DFT results

At the LAK on r2SCAN geometries level, an O atom (bonded to 1 In and 2 Ga; 3.12 Å from the defect) at an O vacancy holding one H (charge +1; as H on metal; the missing O was bonded to 3 Ga; nearest metals Ga at 1.8 Å, Ga at 2.3 Å, Ga at 2.8 Å, Ga at 3.0 Å and Ga at 3.1 Å) in In-Ga-Zn oxide (amorphous, 1:4:1 metal atomic ratio) (remark: such values missed their lab check; a learned potential made the glass) shows a ¹⁷O quadrupolar coupling constant C_Q of 5.03 MHz.

At the r2SCAN with semicore states level, an O atom (bonded to 2 In and 1 Ga at 1.85 to 2.14 Å) in amorphous In-Ga-Zn oxide (In:Ga:Zn = 3:1:2) (defect-free, quenched sample 1) (remark: such values missed their lab check; a learned potential made the glass) shows a ¹⁷O quadrupolar coupling constant C_Q of 4.86 MHz.

At the r2SCAN with semicore states level, an O atom (bonded to 1 In and 2 Ga at 1.84 to 2.21 Å) in In-Ga-Zn oxide (amorphous, 1:3:2 metal atomic ratio) (defect-free, quenched sample 7) (remark: such values missed their lab check; a learned potential made the glass) shows a ¹⁷O quadrupolar coupling constant C_Q of 4.81 MHz.

At the r2SCAN level, an O atom (bonded to 2 In and 2 Zn; 2.67 Å from the defect) at interstitial H (charge -1; as H on metal; nearest metals Zn at 1.7 Å, In at 2.0 Å, In at 2.8 Å, In at 3.0 Å and Zn at 3.1 Å) in amorphous In-Ga-Zn oxide (In:Ga:Zn = 5:1:6) (remark: such values missed their lab check; a learned potential made the glass; usually not the lowest form at this charge; the sign means little, as η is near 1) shows a ¹⁷O quadrupolar coupling constant C_Q of 2.11 MHz and an asymmetry parameter η of the electric field gradient tensor of 0.91.

According to LAK on r2SCAN geometries, an O atom (bonded to 1 In, 1 Ga and 3 Zn; 3.19 Å from the defect) at an O vacancy holding one H (charge +1; as H on metal; the missing O was bonded to 1 Ga and 3 Zn; nearest metals Zn at 1.8 Å, Zn at 1.9 Å, Zn at 2.6 Å, Ga at 3.0 Å and In at 3.4 Å) in amorphous InGaZnO4 (remark: such values missed their lab check; a learned potential made the glass) has a ¹⁷O quadrupolar coupling constant C_Q of -2.67 MHz.

At the HSE06 on r2SCAN geometries level, an O atom (bonded to 1 In and 2 Ga at 1.82 to 2.10 Å) in In-Ga-Zn oxide (amorphous, 2:3:1 metal atomic ratio) (defect-free, quenched sample 2) (remark: such values missed their lab check; a learned potential made the glass) shows a ¹⁷O quadrupolar coupling constant C_Q of 5.12 MHz.

At the LAK on r2SCAN geometries level, an O atom (bonded to 2 Ga and 1 Zn; 2.64 Å from the defect) at interstitial H (charge -1; as H on metal; nearest metals Ga at 1.6 Å, Ga at 2.4 Å, Ga at 2.9 Å, Ga at 3.0 Å and Zn at 3.1 Å) in a-Ga-Zn-O (cation ratio Ga:Zn = 5:1) (remark: such values missed their lab check; a learned potential made the glass; usually not the lowest form at this charge) shows a ¹⁷O quadrupolar coupling constant C_Q of 4.94 MHz.

According to LAK on r2SCAN geometries, an O atom (bonded to 1 Ga and 3 Zn; 2.92 Å from the defect) at an O vacancy holding one H (charge -1; as H on metal; the missing O was bonded to 1 Ga and 2 Zn; nearest metals Zn at 1.6 Å, Zn at 1.7 Å, Zn at 2.1 Å, Zn at 2.2 Å and Zn at 3.3 Å) in In-Ga-Zn oxide (amorphous, 1:1:4 metal atomic ratio) (remark: such values missed their lab check; a learned potential made the glass; it may ionize in a larger cell; metals trap two of the electrons, and in HSE06 such forms are almost never as stable as charge +1; includes a lasting rearrangement of the glass) has a ¹⁷O quadrupolar coupling constant C_Q of -2.45 MHz.

At the r2SCAN level, an O atom (bonded to 2 In and 1 Ga; 3.78 Å from the defect) at interstitial H (charge +1; as a hydroxyl; nearest metals Ga at 2.5 Å, Ga at 2.6 Å, In at 2.7 Å, In at 2.8 Å and In at 2.9 Å) in amorphous In-Ga oxide (In:Ga = 2:1) (remark: such values missed their lab check; a learned potential made the glass) shows a ¹⁷O quadrupolar coupling constant C_Q of 4.51 MHz and an asymmetry parameter η of the electric field gradient tensor of 0.37.

At the r2SCAN level, an O atom (bonded to 2 In and 1 Ga; 3.36 Å from the defect) at interstitial H (charge -1; as H on metal; nearest metals Zn at 1.5 Å, In at 2.0 Å, In at 3.3 Å, Zn at 3.6 Å and In at 3.7 Å) in In-Ga-Zn oxide (amorphous, 1:1:2 metal atomic ratio) (remark: such values missed their lab check; a learned potential made the glass; usually not the lowest form at this charge; includes a lasting rearrangement of the glass) shows a ¹⁷O quadrupolar coupling constant C_Q of 4.59 MHz and an asymmetry parameter η of the electric field gradient tensor of 0.39.

At the r2SCAN level, an O atom (bonded to 4 In; 2.88 Å from the defect) at interstitial H (charge -1; as H on metal; nearest metals In at 1.9 Å, In at 2.1 Å, In at 2.9 Å, In at 3.0 Å and Zn at 3.4 Å) in In-Ga-Zn oxide (amorphous, 4:1:1 metal atomic ratio) (remark: such values missed their lab check; a learned potential made the glass; usually not the lowest form at this charge) shows a ¹⁷O quadrupolar coupling constant C_Q of -2.45 MHz and an asymmetry parameter η of the electric field gradient tensor of 0.57.

At the HSE06 on r2SCAN geometries level, an O atom (bonded to 2 In and 1 Ga; 2.54 Å from the defect) at interstitial H (charge -1; as H on metal; nearest metals In at 1.8 Å, In at 2.0 Å, Ga at 2.8 Å, In at 3.0 Å and In at 3.6 Å) in a-In-Ga-O (cation ratio In:Ga = 1:2) (remark: such values missed their lab check; a learned potential made the glass; usually not the lowest form at this charge; includes a lasting rearrangement of the glass) shows a ¹⁷O quadrupolar coupling constant C_Q of -3.69 MHz.

At the r2SCAN level, an O atom (bonded to 2 In and 1 Ga; 3.26 Å from the defect) at an O vacancy holding one H (charge +1; as H on metal; the missing O was bonded to 3 In and 1 Ga; nearest metals In at 1.9 Å, In at 2.2 Å, In at 2.6 Å, Ga at 2.7 Å and In at 3.8 Å) in In-Ga-Zn oxide (amorphous, 3:2:1 metal atomic ratio) (remark: such values missed their lab check; a learned potential made the glass) shows a ¹⁷O quadrupolar coupling constant C_Q of 6.15 MHz and an asymmetry parameter η of the electric field gradient tensor of 0.63.

According to LAK on r2SCAN geometries, an O atom (bonded to 2 In, 1 Ga and 1 Zn; 3.81 Å from the defect) at interstitial H (charge +1; as a hydroxyl; nearest metals Ga at 2.5 Å, In at 2.5 Å, In at 2.6 Å, Ga at 2.7 Å and In at 2.8 Å) in In-Ga-Zn oxide (amorphous, 4:2:3 metal atomic ratio) (remark: such values missed their lab check; a learned potential made the glass) has a ¹⁷O quadrupolar coupling constant C_Q of 2.40 MHz.

At the r2SCAN level, an O atom (bonded to 2 Ga and 1 Zn at 1.80 to 2.02 Å) in amorphous In-Ga-Zn oxide (In:Ga:Zn = 1:2:1) (defect-free, quenched sample 3) (remark: such values missed their lab check; a learned potential made the glass) shows a ¹⁷O quadrupolar coupling constant C_Q of 4.96 MHz and an asymmetry parameter η of the electric field gradient tensor of 0.48.

According to r2SCAN, an O atom (bonded to 1 In, 1 Ga and 1 Zn; to 1 In, 2 Ga and 1 Zn without the defect; 2.80 Å from the defect) at interstitial H (charge -1; as H on metal; nearest metals Ga at 1.9 Å, In at 2.0 Å, Zn at 2.5 Å, In at 3.0 Å and In at 3.1 Å) in In-Ga-Zn oxide (amorphous, 2:1:1 metal atomic ratio) (remark: such values missed their lab check; a learned potential made the glass; usually not the lowest form at this charge) has a ¹⁷O quadrupolar coupling constant C_Q of 4.07 MHz and an asymmetry parameter η of the electric field gradient tensor of 0.76.